[LDA] tetragonal CaFe2Si2(101) (space group I4/mmm), 10.8 Å thick film: net magnetic moment = 0.6 μB/atom
[PBEsol] hexagonal LaScMn6Rh6P8 (space group P-6m2): net magnetic moment = 0.2 μB/atom
[HSE06] monoclinic H4MnO2Cl2 (space group C2/m) (remark: not the ground state): net magnetic moment = 0.6 μB/atom
[PBEsol] tetragonal Sc4FeRh3(100) (space group I4/mmm), 6.7 Å thick film: net magnetic moment = 0.2 μB/atom
[r2SCAN+rVV10] Mn3Si4 (space group I4/mmm): net magnetic moment = 0.1 μB/atom
[PBEsol+U] orthorhombic H2MnOCl2 (space group Pnma): net magnetic moment = 0.8 μB/atom
[HSE12s] Rh4NiZn, (100) surface slab, ~13 Å thick, indexed on the ordered crystal's axes, outermost Ni replaced by Fe: net magnetic moment = 1.0 μB/atom
[r2SCAN+rVV10] monoclinic LiCrGe2O6(001) (space group C2/c), 10.2 Å thick film: net magnetic moment = 0.3 μB/atom
[r2SCAN] In2MnZr2S6 (space group C2/m) (remark: not the ground state): net magnetic moment = 0.5 μB/atom
[HSE06] hexagonal Co3Ni(0001) (space group P6_3/mmc), 7.9 Å thick film (remark: doubtful: the cells may be in different spin or electronic states, so their differences needn't come from the stated change): net magnetic moment = 1.7 μB/atom
[PBEsol] monoclinic Fe2PdNi6 (space group C2/m): net magnetic moment = 1.1 μB/atom
[HISS] GdB2, (11-20) film, about 8 Å thick, with Sc for the outermost Gd: net magnetic moment = 1.4 μB/atom
[HISS] tetragonal MnCu3Al4(110) (space group P4/mmm), 10.3 Å thick film: net magnetic moment = 0.4 μB/atom
[r2SCAN+rVV10] rhombohedral NiPtO3 (space group R-3) (remark: not the ground state): net magnetic moment = 0.4 μB/atom
[PBEsol] hexagonal TiCrAs(10-10) (space group P-62m), 17.0 Å thick film: net magnetic moment = 0.2 μB/atom
[HSE06] MnFe4PtNi4 (space group P4mm): net magnetic moment = 1.9 μB/atom